Computed values

formula, symmetry, functional, mean atomic volume [Å^3/atom]
Mo24Si7P, Im-3, PBEsol, 14